Simulation summary

gallium selenide, two-dimensional crystal, uniaxially strained by +0.5% along a shortest lattice vector; PW91; CBM depth below vacuum: 4.11 eV
C3Ta2Zr (P-3m1); DFT-PBE; near-Fermi-level density of states (DOS, window half-width ≈ 0.2 eV): 0.299 states/eV per atom
Al2As5BIn2 (R3m); PET-MAD-S 1.6 (machine-learned potential); lowest zone-centre optic mode frequency (negative when imaginary): 39.01 cm-1
AlAs2In2Sb (P3m1); DFT-r2SCAN; lowest zone-centre optic mode frequency (negative when imaginary): 37.22 cm-1
CoCsF4Rb (Pnma); PBE+U; a-axis lattice constant: 8.340 Å; cell length b: 6.546 Å; c: 11.19 Å
PtS4Sn (P-3m1); DFT (LDA); directionally averaged hole effective mass (harmonic mean): 1.165 m0
ZrHfO4 (I-4m2), +3% biaxial strain in the (001) plane, other dimensions held; DFT-r2SCAN; me*: 0.70 m0
CdLiO4P (I-4), (110) in-plane biaxial strain of -0.8%; HSE06@PBE; calculated lowest direct bandgap: 5.466 eV
GaIn2Sb3 (I-4m2); DFT-r2SCAN (remark: doubtful: the result may have an error that comes from the set-up or the analysis); lowest zone-centre optic mode frequency (negative when imaginary): -31.29 cm-1
CoO2Pt delafossite, -2.25% biaxial strain in (0001), no Poisson relaxation; DFT-PBE (remark: doubtful); near-Fermi-level density of states (DOS, window half-width ≈ 0.2 eV): 0.203 states/eV per atom; energy difference ΔE with respect to the unstrained lattice: 17.94 meV per atom
Cl2IPSc2, two-dimensional crystal, in-plane εxx = εyy = -1.5%; DFT-PBEsol; ionization potential: 4.57 eV
CuAu-ordered AlGaN2; DFT-PBE; volume: 11.2 Å³/atom
HfReS3Se (P3m1); PBE+D3(BJ); near-Fermi-level density of states (DOS, window half-width ≈ 0.2 eV): 0.475 states/eV per atom
CdPbSe2 (P4/mmm), pressurized to 1.5 GPa; DFT-PBE; near-Fermi-level density of states (DOS, window half-width ≈ 0.2 eV): 0.167 states/eV per atom; average Fermi velocity: 6.186 10⁵ m/s
hafnium silicate (F-43m), -3.6% [111] uniaxial strain, lateral dimensions fixed; DFT-PBEsol; average distance from each atom to its closest neighbor: 1.655 Å; minimum distance from O to its nearest neighbors: 1.607 Å; longest O–neighbour distance in the first coordination sphere: 1.610 Å
AlP2Ti (P-4m2); SevenNet-l3i5 (machine-learned potential); Hill-averaged shear modulus GH: 24.85 GPa; Young's modulus (Voigt–Reuss–Hill average): 68.37 GPa; elastic tensor component C11: 131.0 GPa; elastic tensor component C12: 56.42 GPa; elastic tensor component C13: 82.57 GPa; elastic tensor component C33: 120.8 GPa